crystal & symmetry & method & compression modulus [GPa] \\
\hline
orthorhombic BaCu$_{2}$Se$_{2}$ & Fddd & r²SCAN & 61 \\